First-principles data

GW (G₀W₀@r2SCAN) gives HgI (I4/mmm) a calculated smallest direct gap of 3.203 eV.

rMS-RPBEl predicts that Rb2CoF4 (I4/mmm) (magnetic ordering: ferromagnetic) has a density of states within about 0.4 eV of the Fermi level of 0.406 states/eV per atom, a spin polarisation near the Fermi level of -99.69 % and a largest spin moment on one atom of 2.734 μB.

PET-OMat-S (machine-learned potential) gives SrCaIr2Al6 (Amm2) (remark: without LO-TO splitting) a highest zone-center phonon frequency of 348 cm-1.

DFT-r2SCAN gives TiRu2Si (Fm-3m) a lattice constant a of 5.966 Å, a density of 8.698 g/cm³, a mean distance to the nearest neighbour of 2.583 Å, a shortest distance from Ru to its first shell of neighbours of 2.583 Å and a longest distance from Ru to its first shell of neighbours of 2.583 Å. In experiments on TiRu2Si (Fm-3m), a = 5.96 Å (L2_1, powder, XRD Rietveld refinement).